DFT results

Cu₂ZrGe (Cmcm, orthorhombic) was studied in DFT (r2SCAN), where its size of the Zr NMR quadrupolar coupling CQ equals 11.2 MHz, its max. NQR freq. (Zr) equals 3.09 MHz, its principal EFG component Vzz at the Ge site equals 9.09 ×10²¹ V/m², its asymmetry parameter η of the Ge EFG tensor equals 0.48, its size of the Ge NMR quadrupolar coupling CQ equals 43.1 MHz and its max. NQR freq. (Ge) equals 7.04 MHz.
Within DFT (r2SCAN), Mg₂ZrCo (P4mm, tetragonal) is found to have a number of 4d electrons per zirconium atom in filled states of 3.4, a normalized first moment of the occupied Zr 4d projected density of states about EF of -1.83 eV, a number of 3d electrons per cobalt atom in filled states of 7.9 and a normalized first moment of the occupied Co 3d projected density of states about EF of -2.20 eV.
Ni₁₅Zn₄Ga (P4/mmm, tetragonal) was studied in DFT (r2SCAN), where its total magnetic moment per atom equals 0.34 Bohr magnetons per atom.
Within DFT (r2SCAN), Ru₂AuGa₃ (P4/mmm, tetragonal) is found to have a colour parameter L* of 74, a redness (a*) of 1, a yellowness (b*) of 2 and a chroma C* of 3.
La₂Co₄GeSi₃ (P4mm, tetragonal) was studied in DFT (r2SCAN), where its ΔHf equals -0.62 eV/atom.
Within DFT (r2SCAN), Ta₄CuGaC₂ (P6̄m2, hexagonal) is found to have an absorption cross section per particle volume (C_abs/V) for a small sphere immersed in water, 400 to 700 nm of 13 μm²/μm³ and an absorption cross section per particle volume (C_abs/V) for a small sphere immersed in water, 700 to 1350 nm of 3.9 μm²/μm³.
Within DFT (r2SCAN), SrLa₅Zn₄ (P4/mmm, tetragonal) is found to have a dNN(La–Zn) of 3.18 angstrom and a dNN(Sr–Sr) of 3.81 angstrom.
ZrRuPdIn (F4̄3m, cubic) was studied in DFT (r2SCAN), where its ΔHf equals -0.57 eV/atom.
Within DFT (r2SCAN), Mg₃Au₄Al₂ (C2/m, monoclinic) is found to have an avg. Bader charge (Mg) of 1.61 e, an avg. Bader charge (Au) of -2.05 e and an avg. Bader charge (Al) of 1.68 e.
ordered Hf₀.₅Ti₀.₅Zn₃ (P4/mmm, tetragonal) was studied in DFT (r2SCAN), where its density of states at the Fermi level equals 0.58 per eV per atom.
DyMoO₄Cl (C2/m, monoclinic) was studied in r2SCAN shifted to the HSE06 gap, where its index of refraction for b-polarized light (589 nm) equals 1.91, its c-axis refractive index at 589 nm equals 2.04 and its RI (589 nm, ⊥ bc plane) equals 2.05.
CsNaZnTe₂ (C2/c, monoclinic) was studied in r2SCAN+rVV10, where its size of the Na NMR quadrupolar coupling CQ equals 1.88 MHz, its max. NQR freq. (Na) equals 0.943 MHz, its principal EFG component Vzz at the Zn site equals -1.33 ×10²¹ V/m², its asymmetry parameter η of the Zn EFG tensor equals 0.59, its size of the Zn NMR quadrupolar coupling CQ equals 3.92 MHz and its max. NQR freq. (Zn) equals 1.11 MHz.
Zr₈Sn₂C₃N₃ (P3̄m1, trigonal) was studied in DFT (r2SCAN), where its shear modulus of elasticity equals 115 GPa, its tensile modulus equals 285 GPa, its negative ratio of transverse to axial strain equals 0.24, its mass density equals 7.19 g/cm3, its bulk modulus of elasticity equals 181 GPa and its AU equals 0.01.
CsMn2Br6 (C2/m) was studied in r2SCAN+U+rVV10, where its electron DOS mass mde equals 4.7 mₑ, its Nc at 300 K equals 2.5e+20 cm⁻³, its energy separation to the next conduction band of the same spin equals 4.45 eV, its energy distance to the bottom of the conduction band of opposite spin equals 3.47 eV, its hole effective mass equals 5.7 mₑ and its mdh* equals 7.0 mₑ.
La₂Pd₆Ga (P3̄m1, trigonal) was studied in DFT (r2SCAN), where its R(450 nm) equals 50 %, its R(550 nm) equals 51 %, its R(633 nm) equals 50 % and its R(650 nm) equals 50 %.
Within DFT (r2SCAN), Hf₂Ni₃Sn₂ (R3m, rhombohedral) is found to have a colour parameter L* of 74, a redness (a*) of -1, a yellowness (b*) of 2 and a chroma C* of 2.